First-principles data

| crystal | space group | system | functional | average linear-response Hubbard U [eV] | average metal–ligand intersite Hubbard V from linear response [eV] | d-projected weight at the valence-band maximum (VBM) within PBEsol+U+V [%] |
|---|---|---|---|---|---|---|
| CoFeO2(OH)2 | P21/c | element: Fe | PBEsol+U+V | 6.17 | 1.00 | 18 |